ordered KCl$_{0.5}$Br$_{0.5}$ (space group C2/m), +4.5% shear strain between [100] and [010]; PBEsol; min. optical phonon freq. at Γ (imag. as negative) 57.57 cm⁻¹; orientationally averaged electronic relative permittivity ε$_{r}$,∞ 2.506; directionally averaged long-wavelength refractive index 1.583
AlBN$_{2}$ (space group R3m), -2% biaxial strain in the (0001) plane; PET-OMat-S (machine-learned potential); min. optical phonon freq. at Γ (imag. as negative) 310.1 cm⁻¹
rock-salt niobium carbide, +2.25% biaxial strain in the (001) plane; PBE; min. optical phonon freq. at Γ (imag. as negative) 449.1 cm⁻¹
Hf$_{2}$ZrNbN$_{4}$ (space group Cmmm); PBEsol; min. optical phonon freq. at Γ (imag. as negative) 109.0 cm⁻¹
rock-salt calcium sulfide, +1.2% biaxial strain in the (111) plane; PBE; min. optical phonon freq. at Γ (imag. as negative) 206.1 cm⁻¹; orientationally averaged electronic relative permittivity ε$_{r}$,∞ 4.959; directionally averaged long-wavelength refractive index 2.227; birefringence Δn (n$_{e}$ − n$_{o}$) -0.009
CdHgSSe (space group R3m), at 2 GPa; Stillinger-Weber (force field); min. optical phonon freq. at Γ (imag. as negative) 68.47 cm⁻¹
RhCo (space group P-6m2); PBE; min. optical phonon freq. at Γ (imag. as negative) 150.4 cm⁻¹
Br₆Li₃W (space group Fm-3m); PET-MAD-S 1.6 (machine-learned potential); min. optical phonon freq. at Γ (imag. as negative) -163.1 cm⁻¹
Ni2Ge3 (space group P-3m1); PBEsol; min. optical phonon freq. at Γ (imag. as negative) 73.70 cm⁻¹
ordered Sn$_{0.5}$Si$_{0.5}$C (space group P3m1), on the lattice of PbSiC2; PBEsol; min. optical phonon freq. at Γ (imag. as negative) 85.66 cm⁻¹
ordered In$_{0.5}$Ga$_{0.5}$As (space group P3m1); PBEsol+D3; min. optical phonon freq. at Γ (imag. as negative) 40.55 cm⁻¹
α-cristobalite-like carbon dioxide; PET-OMAD-S (machine-learned potential); min. optical phonon freq. at Γ (imag. as negative) 167.6 cm⁻¹